DFT results

We ran PBEsol on Sc2In2Se (R-3m) (wavelength: 633, thickness: 10) and found that its redness a* less yellowness b* is 3.0.
We ran r2SCAN on Ti4SiC2 (Cmcm) and found that its redness a* less yellowness b* is 0.8.
We ran r2SCAN on A15 Nb3Al (Pm-3n) and found that its redness a* less yellowness b* is -3.1.